{"formula": "RbKAgAs", "sg": "P21/m", "xc": "r2SCAN+SOC", "magnitude of the valence-band spin splitting [meV]": 0.00, "linear spin-splitting coefficient for holes [eV Å]": 0.00, "magnitude of the conduction-band spin splitting [meV]": 0.00, "conduction-band spin-splitting constant α [eV Å]": 0.00}